Calculated properties

HSE06 run on ordered Hf0.5Ti0.5Si2 (Pmma), (100)-oriented surface, 9.0-Å-thick slab (remark: doubtful: it includes the strain energy of another functional's geometry) finished: surface energy γ = 1.66 J/m^2
HSE06 run on Hf2PdNi3Al2 (P-4m2), Al(Hf) (q = 0), 32 atoms per supercell finished: N(E) within ~0.4 eV of E_F = 0.427 states/eV per atom
r²SCAN run on Au3SbBi2, film, in (100) orientation,, film thickness ca. 14 Å, Miller–Bravais indices {11-20} in the underlying hexagonal lattice finished: vacuum work function = 4.26 eV
r²SCAN-L run on PdAu2In (I-4m2), Zn(In), 1/8 substitution finished: N(E) within ~0.4 eV of E_F = 0.339 states/eV per atom
r²SCAN run on In4GaAlSb6 (Pmm2), P(Sb) (site 1 of 6), 1/12 substitution (remark: doubtful) finished: N(E) within ~0.4 eV of E_F = 0.347 states/eV per atom
LDA run on ScMn2C2 (Fddd) finished: N(E) within ~0.4 eV of E_F = 0.723 states/eV per atom
r²SCAN run on NaSrAs (F-43m), (110)-oriented surface, 12.6-Å-thick slab finished: conduction band minimum below the vacuum level = 2.47 eV
r²SCAN run on RuRh2Pd (R-3m) finished: E_form = 0.02 eV per atom
GGA-PBEsol run on SrCuBi (P4/nmm), La(Sr), 1/8 substitution finished: N(E) within ~0.4 eV of E_F = 0.235 states/eV per atom
SevenNet-0 (machine-learned potential) run on Hf6VZn5 (Cmmm) (remark: without LO-TO splitting) finished: highest phonon wavenumber at q = 0 (without LO–TO splitting) = 154 cm-1
optB86b-vdW run on Ta4N5 (I4/m) finished: N(E) within ~0.4 eV of E_F = 0.194 states/eV per atom
r²SCAN run on ordered Cd0.5Hg0.25Zn0.25Te (Pm), v(Te) (q = 0) (next to 3 Cd and 1 Zn), 32 atoms per supercell finished: average outward displacement of the defect's nearest neighbors = -0.314 Å, maximum change in position of a host atom = 1.393 Å